We ran LAK on r2SCAN geometries on an O atom (bonded to 1 In, 1 Ga and 1 Zn; 2.65 Å from the defect) at two interstitial H from a split H2 (charge 0; as one H on metal and a hydroxyl; the metals nearest to either H are Zn at 1.6 Å, Ga at 2.4 Å, Zn at 2.5 Å, Ga at 2.6 Å and Zn at 2.7 Å) in a-InGaZnO4 at a low density of 5.53 g/cm³ (remark: such values missed their lab check; a learned potential made the glass) and found that its ¹⁷O NMR quadrupolar coupling parameter C_Q is -4.09 MHz.
We ran r2SCAN on an O atom (bonded to 4 Zn at 1.93 to 2.15 Å) in amorphous gallium zinc oxide with an atomic Ga:Zn ratio of 1:1 (defect-free quenched configuration #6) (remark: such values missed their lab check; a learned potential made the glass) and found that its ¹⁷O NMR quadrupolar coupling parameter C_Q is -3.38 MHz and its asymmetry parameter η of the electric field gradient tensor is 0.65.
We ran LAK on r2SCAN geometries on an O atom (bonded to 3 In and 1 Zn; to 3 In without the defect; 3.18 Å from the defect) at interstitial H (charge -1; as H on metal; nearest metals In at 1.9 Å, In at 2.0 Å, Zn at 2.7 Å, In at 3.2 Å and In at 3.4 Å) in amorphous In-Zn oxide (In:Zn = 5:1) (remark: such values missed their lab check; a learned potential made the glass; usually not the lowest form at this charge) and found that its ¹⁷O NMR quadrupolar coupling parameter C_Q is -2.37 MHz.
When an O atom (bonded to 1 In and 2 Ga at 1.84 to 2.14 Å) in amorphous indium gallium oxide with an atomic In:Ga ratio of 1:2 (defect-free quenched configuration #3) is calculated with HSE06 on r2SCAN geometries (remark: such values missed their lab check; a learned potential made the glass), the ¹⁷O NMR quadrupolar coupling parameter C_Q is 5.81 MHz.
We ran LAK on r2SCAN geometries on an O atom (bonded to 3 In and 1 Ga; 2.88 Å from the defect) at interstitial H (charge -1; as a hydroxyl; nearest metals In at 2.6 Å, Zn at 2.6 Å, Zn at 2.6 Å, In at 2.7 Å and In at 2.8 Å) in amorphous 2:1:2 indium-gallium-zinc oxide (remark: such values missed their lab check; a learned potential made the glass; it may ionize in a larger cell; metals trap two of the electrons, and in HSE06 such forms are almost never as stable as charge +1) and found that its ¹⁷O NMR quadrupolar coupling parameter C_Q is 1.43 MHz.
When an O atom (bonded to 1 In and 2 Zn at 1.94 to 2.10 Å) in amorphous indium zinc oxide with an atomic In:Zn ratio of 1:2 (defect-free quenched configuration #6) is calculated with HSE06 on r2SCAN geometries (remark: such values missed their lab check; a learned potential made the glass), the ¹⁷O NMR quadrupolar coupling parameter C_Q is 3.74 MHz.
We ran HSE06 on r2SCAN geometries on an O atom (bonded to 1 Ga and 2 Zn at 1.88 to 1.94 Å) in amorphous gallium zinc oxide with an atomic Ga:Zn ratio of 1:2 (defect-free quenched configuration #7) (remark: such values missed their lab check; a learned potential made the glass; the sign means little, as η is near 1) and found that its ¹⁷O NMR quadrupolar coupling parameter C_Q is 3.31 MHz.
When an O atom (bonded to 2 Ga and 1 Zn; 3.47 Å from the defect) at interstitial H (charge +1; as a hydroxyl; nearest metals Ga at 2.4 Å, Ga at 2.4 Å, Ga at 2.6 Å, Zn at 2.7 Å and Zn at 3.1 Å) in amorphous gallium zinc oxide with an atomic Ga:Zn ratio of 5:1 is calculated with r2SCAN (remark: such values missed their lab check; a learned potential made the glass), the ¹⁷O NMR quadrupolar coupling parameter C_Q is 5.21 MHz and the asymmetry parameter η of the electric field gradient tensor is 0.70.